{"compound": "bare ruthenium(0001)", "system": "H2 adsorbed on a full inhibitor layer of trimethoxy(propyl)silane (bound by Si(nPr)(OMe)3 → SiC6H15O3* + ½ H2; 1.9 per nm²), 1.57 nm² cell", "method": "r²SCAN+rVV10", "remark": "the adsorbed molecule has a nearly broken bond; the reference surface relaxed to a lower form", "shortest H–Ru distance between the molecule and the surface (H in the molecule, Ru in the surface) [Å]": 1.69, "largest adsorption-induced H–H bond stretch in the molecule [%]": 26, "q_Bader of the adsorbed molecule [e]": -0.08}
{"compound": "methylated amorphous SiO2 (a model of SiOCH), with 2.8 Si-CH3 and 1.4 OH per nm², carrying the product of O-H* + Ru(EtCp)(dmpd) → O-Ru(EtCp)* + Hdmpd", "system": "H2 adsorbed, 1.45 nm² cell", "method": "r²SCAN+rVV10", "remark": "one patch of a glass that a learned potential made; the precursor's own reaction is doubtful; the slab may have a lower form", "shortest H–Ru distance between the molecule and the surface (H in the molecule, Ru in the surface) [Å]": 1.72, "largest adsorption-induced H–H bond stretch in the molecule [%]": 16, "q_Bader of the adsorbed molecule [e]": -0.03}